First-principles data

Task: estimate the G0W0@r²SCAN result for InCrNbO7 [R-3].
Answer: computed G₀W₀ gap 3.93 eV

Q: What does G0W0@r²SCAN give for Sc2(CN2)3 [R-3c]?
A: The computed G₀W₀ gap is 5.58 eV.

Q: What does G0W0@r²SCAN give for Pt4Br7F9 [P2]?
A: The computed G₀W₀ gap is 2.64 eV.

Q: What does G0W0@r²SCAN give for Tl8Al4Si2Te3Se11 [P1]?
A: The computed G₀W₀ gap is 1.78 eV.